| Formula | Symmetry | Case | Functional | Remark | Result |
|---|---|---|---|---|---|
| Al3Sc | Pm-3m | Cu₃Au-type, simple shear on the (001) plane in the [110] direction, other stress components relaxed | GGA-PBEsol | - | Cauchy shear stress τ under 1.4% shear deformation 1.13 GPa; Cauchy shear stress τ under 3.5% shear deformation 2.76 GPa; Cauchy shear stress τ under 7% shear deformation 5.21 GPa; Cauchy shear stress τ under 10.5% shear deformation 7.45 GPa; Cauchy shear stress τ under 14% shear deformation 9.32 GPa; Cauchy shear stress τ under 17.5% shear deformation 10.2 GPa |
| *CH2CCHCO → *CHCCHCO + *H on the Al/Ru-terminated RuAl(110) facet | - | - | harmonic transition-state theory on rev-vdW-DF2 | this method missed its lab check on barriers | 200 °C forward rate constant, log10(k/s⁻¹) 13.0; 300 °C forward rate constant, log10(k/s⁻¹) 13.0; 400 °C forward rate constant, log10(k/s⁻¹) 13.1; base-10 logarithm of the per-site reverse rate constant in s⁻¹ at 300 °C and unit coverages 6.8 |
| the gas-phase ligand exchange Cu(P(CH3)3)(acac) + Zn(C2H5)2 → Cu(P(CH3)3)(C2H5) + Zn(C2H5)(acac) | - | acac: acetylacetonate | ωB97X-D3(BJ) | - | first reactant's reacting Cu–O bond length 1.99 Å; Mayer bond order (MBO) of the reactive Cu–O bond in the first reactant 0.83; Hirshfeld partial charge on the Cu atom of the first reactant 0.29 e; length of the reacting Zn–C bond in the second reactant 1.96 Å; Mayer bond order of the reacting Zn-C bond in the second reactant 0.97; Hirshfeld partial charge on the Zn atom of the second reactant 0.48 e |
| m-HfO2 | - | Sr_{Hf}–V_{O}, O site type: 3 × Hf at mean 2.08 Å, spin polarization 0 μB at q = +2 and 1 μB at q = +1, metastable minimum used for q = +1 | HSE06 | one charge is never the lowest (negative U); such energies were too low in their lab check | classical (Franck-Condon) emission energy for radiative electron capture at charge +2 0.60 eV; vertical optical transition energy for electron ionization at q = +1 3.17 eV |
| the reaction SiHCl3* → SiHCl2* + Cl* on Si-terminated tetragonal WSi2(112) precovered with 14.5 F per nm² | - | 1.24 nm² cell | harmonic transition-state theory on optB88-vdW//rev-vdW-DF2 | the same calculation in rev-vdW-DF2 missed its lab check on clean surfaces' barriers; the layer has a lower arrangement that the search missed; the surface itself rearranges; counts from the reactant's rearranged layer; the top may be too high, as its layer is in a higher form than the reactant's; may include a further rebuilding of the surface; only an estimate, as no saddle converged | log10 of the unblocked reaction probability per gas-surface encounter at 300 °C (no blocking by the layer) -17.9 |
| acac/NiAl(100) (Al-terminated) | - | 1.49 nm² cell, acac: acetylacetonate | r²SCAN+rVV10//rev-vdW-DF2 | not checked against measurements; a forced packing, past saturation | average formation energy per adsorbate at a coverage of 4.0 nm⁻², relative to gas-phase CH4, H2O and H2 3.23 eV |
| gas-phase reaction Ti(N(CH3)2)4 + SiH3NHSiH3 → Ti(N(SiH3)2)(N(CH3)2)3 + HN(CH3)2 | - | second reactant: a molecular model of an imide bridge; surface modeled: silicon nitride | r²SCAN-D4//ωB97X-D3(BJ) | not checked against measurements; one step's saddle wasn't found in DFT | enthalpy of the singlet transition state for step 2 of 2 relative to the separated reactants at 298 K 21.9 kJ/mol |
| 2H-WSe2:Br (P63/mmc, [Br] = 3.2×10²⁰ cm⁻³, 1% of Se sites) | - | bulk layered compound, periodic impurities in the neutral charge state, lattice vectors from r2SCAN+rVV10 before doping, SOC off | r²SCAN on r²SCAN+rVV10 geometries | not checked against measurements; one dopant per cell can't show mixed charge states | no. of mobile electrons per dopant atom 1 |
| beta-N4Si3 | - | Al_{Si}–Al_{Si}, most favourable atomic arrangement for each defect charge | HSE06 | the pair may not be bound; the supercell may bias an open shell's anisotropy; its two charges lie on unlike sites or axes; not checked against measurements | CTL (-1/-2) referenced to the valence band edge, cell volume changed hydrostatically by -1.5% 1.590 eV; CTL (-1/-2) referenced to the valence band edge, cell volume changed hydrostatically by +1.5% 1.585 eV; thermodynamic transition level ε(-1/-2) relative to the valence band maximum under -2% biaxial strain in the (001) plane 1.481 eV; thermodynamic transition level ε(-1/-2) relative to the valence band maximum under +2% biaxial strain in the (001) plane 1.711 eV; Fermi level above E_V at which the stable charge state changes between -1 and -2, for the lowest-energy defect orientation at -1% strain under uniaxial stress along [100] 1.568 eV; Fermi level above E_V at which the stable charge state changes between -1 and -2, for the lowest-energy defect orientation at +1% strain under uniaxial stress along [100] 1.614 eV |
| Ge | Fd-3m | palladium interstitial at the 90° Shockley partial, Burgers vector 1/6⟨112⟩, line along ⟨110⟩, glide plane (111), core structure: glide set, with the double-period reconstruction, one defect per 16.1 Å of line | r²SCAN | - | distance between palladium and its closest atom in the bulk, charge 0 2.47 Å; q_Löwdin(Pd), bulk, defect charge 0 0.37 e; relaxation volume in the bulk, charge state 0 15.0 Å3 |
| zinc-blende AsGa | F-43m | Mg_{Ga}–N_{As}, charge -1, C3v symmetry, local vibrational mode: the 2nd highest of 3, mainly a stretch of Mg-N | RPBE at r²SCAN's lattice | - | ω_harm (64-site cell, 1 k-point) 501 cm⁻¹ |
| crystalline BAs (F-43m) containing 6.25 Cd_B impurities per hundred B sites (2.3×10²¹ cm⁻³) | - | neutral dopants arranged periodically, fixed undoped r2SCAN cell, without spin-orbit interaction | TASK on r²SCAN geometries | not checked against measurements | impurity potential seen by holes 0.52 eV from E_V at a crystal momentum transfer of 0.93 Å⁻¹ (rms matrix element × V_cell) 180 eV Å³ |
| SiO2 on Si0.5Ge0.5(001) strained to Si | - | Si dangling bond (backed by two Si and one Ge, a centre of the Pb family) near the interface, 0.9 Å into the Si0.5Ge0.5 from interface 1, total charge 0, reaction: Si-H + HF → Si-F + H2 | RPBE | one path at one site in one model; the products have a lower arrangement; not checked against measurements | FS energy vs. lone neutral passivated center and HF(g) -0.26 eV |
| MoP | P-6m2 | interstitial Ge | RPBE on r²SCAN geometries | not checked against measurements; it pushes an atom of P off its site | Ge defect formation energy (reference: elemental bulk Ge) 5.61 eV |
| amorphous LaAlO3 | - | reaction La-O + HBr → La-Br + H-O of one molecule with one La-O bond, at one 2.43 Å bond picked as typical, with the attacked La bonded to 8 O, and the leaving O to 4 La at angles of 103°, 105° and 110° to the bond, in the product | r²SCAN+rVV10 | a learned potential made the glass; other bonds change too; the molecule falls apart with no barrier; the attacked bond doesn't fully break | distance of the departing oxygen atom from the attacked lanthanum atom 2.61 Å; La–Br distance (attacked atom to the molecule's Br) 2.90 Å; interatomic distance between the reacting molecule's Br and the migrating H 2.66 Å; distance between the leaving-group oxygen and the transferring hydrogen 1.00 Å |
| reaction Ti(CH3CH(CH3)O)4* → Ti(CH3CH(CH3)O)3* + CH3CH(CH3)O* on Si-terminated C54-TiSi2(111) precovered with 8.8 Si per nm² | - | 1.82 nm² of surface per periodic cell | harmonic transition-state theory on RPBE//rev-vdW-DF2 | the search may have missed a lower arrangement of the layer; the path may rise further; only an estimate, as no saddle converged; may be too fast, as any rise to the separated fragments isn't counted; the reactant is unbound in this method, so this means little | 200 °C forward rate constant, log10(k/s⁻¹) 10.1; 300 °C forward rate constant, log10(k/s⁻¹) 10.5; 400 °C forward rate constant, log10(k/s⁻¹) 10.8 |
| amorphous In-Ga-Zn oxide (In:Ga:Zn = 2:1:2) | - | O atom (bonded to 1 In, 1 Ga and 1 Zn; 3.73 Å from the defect) at interstitial H (charge -1; as H on metal; nearest metals Zn at 1.7 Å, Zn at 1.8 Å, In at 3.0 Å, Ga at 3.0 Å and In at 3.2 Å) | r²SCAN | such values missed their lab check; a learned potential made the glass; usually not the lowest form at this charge | C_Q(¹⁷O) 3.77 MHz; quadrupolar asymmetry parameter η_Q 0.70 |
| 4H-CSi | P6_3mc | S_{C}–F_{i}, 4H polytype, charge 0, spin 1/2, on the hexagonal site of C, about Cs symmetry, nucleus: Si with 4 C at 1.87 to 1.89 Å, 3.12 Å from the atom with the most spin, mean of 2 alike | r²SCAN on HSE06 geometries | probably depends on the cell's size; rough, as it's sensitive to the k-mesh; the isotropic part lacks core polarization | isotropic HFCC of ²⁹Si -22.5 MHz; anisotropic ²⁹Si hyperfine constant b (A∥ = a + 2b) -1.52 MHz |
| the reaction HI* → H* + I* on Si-terminated NbSi2(10-12) precovered with 7.8 F per nm² | - | 1.53 nm² cell | RPBE//rev-vdW-DF2 | the surface itself rearranges; the layer rearranges into a lower form than its reference; the layer has a lower arrangement that the search missed; the barrier may be too high, as the path starts above the reactants' lowest state; counts from the reactant's rearranged layer; the top may be too high, as its layer is in a higher form than the reactant's; the reactant is unbound in this method, so this means little | intrinsic activation energy of the surface step, from the adsorbed reactant 0.80 eV |
| alpha-Al2O3 | R-3c | F on O's site next to Zr on Al's site, charge -1, spin 1/2, about C1 symmetry, nucleus: O with 4 Al at 1.88 to 1.98 Å, 3.3 Å from the atom with the most spin | PBEsol on HSE06 geometries | - | ¹⁷O isotropic hyperfine coupling constant -42.2 MHz; anisotropic part b of the ¹⁷O hyperfine interaction (A∥ = a_iso + 2b) -5.01 MHz; eQV_zz/h at the ¹⁷O nucleus 2.13 MHz; N↑ − N↓ in the atom's Voronoi cell 0.057 electrons |
| GaN (wurtzite), Li content 12.5% and Zr content 25% of cation sites | - | 0 GPa, one Ga30Zr12Li6N48 quasirandom supercell, spatially uniform +P to −P switching through P6_3/mmc | GGA-PBEsol | the same calculation in r2SCAN+rVV10 missed its lab check; real films switch at far lower fields | E_c,int from the path's maximum slope, forward direction 12.5 MV/cm; intrinsic coercive field from the maximum slope of the switching path, backward 13.6 MV/cm |
| Li/In co-substituted ZnO in the layered hexagonal phase, kept flat, with cation-site fractions of 16.7% and 16.7%, respectively | - | zero stress, one Zn32Li8In8O48 special quasirandom structure (SQS) | r²SCAN | not checked against measurements | cell length a 3.477 Å; lattice parameter c 4.475 Å |
| CH2N* → HCN* + H* on Si-terminated Mo3Si(110) with 17.7 Si/nm² preadsorbed | - | 1.35 nm² of surface per periodic cell | harmonic transition-state theory on rev-vdW-DF2 | this method missed its lab check on clean surfaces' barriers; the surface itself rearranges; the layer rearranges into a higher form than its reference, and a lower one may exist; the search may have missed a lower arrangement of the layer | 200 °C forward rate constant, log10(k/s⁻¹) -0.5; 300 °C forward rate constant, log10(k/s⁻¹) 1.9; 400 °C forward rate constant, log10(k/s⁻¹) 3.7 |
| NH/TiN(111) (1 ML, bulk-continuation N sites) | - | Ti atom (in C7H13N2Ti; bonded to 2 N and 5 C, and to N of the surface) of the adsorbed product of the step N-Ti(C5H5)(NMe2)2* + NH3 → N-Ti(C5H5)(NH2)(NMe2)* + HNMe2 (earlier: TiCp(NMe2)3 binds at N-H and loses NMe2 as HNMe2), at a coverage of 1.08/nm² | RPBE ΔSCF on r²SCAN+rVV10 geometries | its lab check passed, but had no case like this; an idealized termination; the product may have lower forms; less sure for a transition metal in a compound | E_B(Ti 2p3/2) − E_B(substrate Ti 2p3/2) 0.91 eV |